Calculated properties

[HSE06 on r²SCAN geometries] In-Ga-O in the amorphous phase (In:Ga at. ratio 1:2), Ga atom (bonded to 4 O; 3.43 Å from the defect) at an O vacancy holding one H (charge -1; as H on metal; the missing O was bonded to 2 In and 2 Ga; nearest metals In at 1.8 Å, Ga at 2.0 Å, In at 2.1 Å, Ga at 2.5 Å and Ga at 3.7 Å) (remark: such values missed their lab check; a learned potential made the glass; metals trap two of the electrons, and in HSE06 such forms are almost never as stable as charge +1): quadrupole coupling C_Q of ⁷¹Ga = 21.2 MHz